Calculated properties

## CoNi2Pt in P4/mmm
phonons alone in PBEsol, with the spins held in order, at 300 K results
phonon-limited resistivity at 300 K: 2.95 μΩ cm
phonon-limited mean free path of electrons at 300 K: 48.8 nm

## HfCo8 in I4/mmm
phonons alone in PBEsol, with the spins held in order, at 300 K results
phonon-limited resistivity at 300 K: 10.59 μΩ cm
phonon-limited mean free path of electrons at 300 K: 21.8 nm

## Ti5Ge3 in P63/mcm, spin-orbit: if heavy
phonons alone in r2SCAN, at 300 K results
phonon-limited resistivity at 300 K: 56.16 μΩ cm
mean free path of electrons at 300 K: 4.4 nm
experimental value: resistivity 163.9 μΩ cm (298 K)

## MgAg7 in Fm-3m, spin-orbit: if heavy
phonons alone in r2SCAN, at 300 K results
phonon-limited resistivity at 300 K: 2.78 μΩ cm
mean free path of electrons at 300 K in r2SCAN, with any correction for spin-orbit coupling: 33.3 nm

## Sc3ZnB4 in Pmmm, spin-orbit: if heavy
phonons alone in r2SCAN, at 300 K results
phonon-limited resistivity at 300 K: 21.93 μΩ cm
mean free path of electrons at 300 K in r2SCAN, with any correction for spin-orbit coupling: 7.0 nm

## MgSc2AlZr2N6 in C2/m, spin-orbit: if heavy
phonons alone in r2SCAN, at 300 K results
phonon-limited resistivity at 300 K: 20.59 μΩ cm
mean free path of electrons at 300 K in r2SCAN, with any correction for spin-orbit coupling: 11.1 nm

## MgZr2N3 in Immm, spin-orbit: if heavy
phonons alone in r2SCAN, at 300 K results
phonon-limited resistivity at 300 K: 21.80 μΩ cm
mean free path of electrons at 300 K in r2SCAN, with any correction for spin-orbit coupling: 7.6 nm

## Nb2BC in Cmcm, spin-orbit: if heavy
phonons alone in r2SCAN, at 300 K results
phonon-limited resistivity at 300 K: 28.71 μΩ cm
mean free path of electrons at 300 K in r2SCAN, with any correction for spin-orbit coupling: 5.4 nm